Simulation summary

Crystal & Space group & System & measured & Functional & Remark & Result \\
\hline
BaPtSi$_3$ & I4mm, no. 107 & (100) surface plane, 6.6-Å-thick slab & - & DFT (PBEsol) & - & N(E) within ~0.2 eV of E$_F$ 0.504 states/eV per atom \\
Cd$_2$HgS$_2$Se & P3m1, no. 156 & (11$\bar{2}$0) surface plane, 4.3-Å-thick slab & - & DFT (PBE) & - & valence band maximum below the vacuum level 5.78 eV \\
AlV & P-6m2 & (11-20) surface, 6.8 Å film & - & DFT (PBE) & - & E$_{vac}$ − E$_F$ 4.00 eV \\
Cu3Au-type NbIr$_3$ & - & (111) surface plane, 9.1-Å-thick slab & - & RPBE & - & N(E) within ~0.2 eV of E$_F$ 0.823 states/eV per atom \\
Ga$_2$AlAsSb$_2$ & Imm2, no. 44 & (010) surface plane, 4.2-Å-thick slab & - & WC & doubtful: it includes the strain energy of another functional's geometry & γ$_{surf}$ 0.53 J/m² \\
CsCl & Pm$\bar{3}$m, no. 221 & - & - & DFT-LDA & - & highest zone-center phonon frequency of the computed cell 138.3 cm⁻¹ \\
TiMoSSe$_3$ & P3m1, no. 156 & neutral missing Se atom (site 5 of 6), 36-atom supercell, referenced to the pure elements & - & PET-MAD-S 1.6 (machine-learned potential) & doubtful: it includes the strain energy of another functional's geometry & formation enthalpy 2.60 eV \\
PbCdSe2 & Pmn21 & (100) surface, 8.1 Å film & - & r2SCAN meta-GGA & doubtful: it includes the strain energy of another functional's geometry & γ$_{surf}$ 0.28 J/m² \\
wurtzite ZnSe & - & (10$\bar{1}$0) surface plane, 3.4-Å-thick slab & ZnSe (F-43m): ionisation energy = 6.76 eV & rev-vdW-DF2 & - & valence band maximum below the vacuum level 5.78 eV \\
Li3Zn2SbO6 & C2/m & (010) surface, 13.4 Å film & - & DFT (PBEsol) & doubtful: it includes the strain energy of another functional's geometry & γ$_{surf}$ 1.26 J/m² \\
Mg$_2$PtO$_4$ & Imma, no. 74 & neutral missing Mg atom (4-fold site), 28-atom supercell, referenced to the pure elements & - & DFT-LDA & doubtful & formation enthalpy 7.48 eV \\
In$_3$Al$_3$P$_4$As$_2$ & Cm, no. 8 & - & - & MACE-MPA-0+D3(BJ) (machine-learned potential) & - & formation energy from the elements -0.34 eV/atom \\
Co$_2$B & I4/mcm, no. 140 & (101) surface plane, 8.1-Å-thick slab & - & DFT (PBE) & - & E$_{vac}$ − E$_F$ 4.67 eV \\
L10 NiFe & P4/mmm & (110) surface, 3.5 Å film & - & EAM (force field) & - & γ$_{surf}$ 1.91 J/m² \\
HfTa$_2$Si$_6$ & C222, no. 21 & (001) surface plane, 13.3-Å-thick slab & - & DFT-LDA & - & E$_{vac}$ − E$_F$ 4.41 eV \\
MgGeAsP & I2$_1$2$_1$2$_1$, no. 24 & - & - & PBE+D3(BJ) & doubtful: it includes the strain energy of another functional's geometry & mixing energy relative to MgGeP$_2$ and MgGeAs$_2$ in the I$\bar{4}$2d structure 4.292 meV/atom \\
TaTi & Pm$\bar{3}$m, no. 221 & - & - & EAM (force field) & - & ΔE$_{mix}$ vs. Im$\bar{3}$m Ta and Im$\bar{3}$m Ti 158.0 meV/atom \\
AlCu & P4/mmm, no. 123 & (110) surface plane, 7.9-Å-thick slab & - & DFT (PBE) & - & E$_{vac}$ − E$_F$ 4.37 eV \\
ordered Ge$_{0.5}$Si$_{0.5}$O$_2$ & P$\bar{4}$2$_1$m, no. 113 & - & - & DFT (PBE) & - & a-axis lattice constant 4.364 angstrom; cell length c 5.624 angstrom \\
Ga$_3$AsSb$_2$ & Imm2, no. 44 & - & - & DFT (PBE) & - & calculated electronic band gap 0.00 eV \\
ordered PtS$_{0.2}$SeTe$_{0.8}$ & Cm, no. 8 & Sb incorporated on the Pt sublattice (next to 2 Se and 4 Te), 20% Sb doping & - & DFT (PBE) & - & N(E) within ~0.4 eV of E$_F$ 0.339 states/eV per atom \\
YZnPO & R$\bar{3}$m, no. 166 & (11$\bar{2}$0) surface plane, 7.7-Å-thick slab & - & DFT (PBE) & - & valence band maximum below the vacuum level 3.98 eV \\
La$_4$Zr$_2$SiO$_{12}$ & R$\bar{3}$, no. 148 & - & - & MACE-MPA-0 (machine-learned potential) & - & volume 13.0 Å³ per atom \\
Cu$_3$Sn & P6$_3$/mmc, no. 194 & (0001) surface plane, 4.2-Å-thick slab & - & vdW-DF-cx & - & N(E) within ~0.2 eV of E$_F$ 0.511 states/eV per atom \\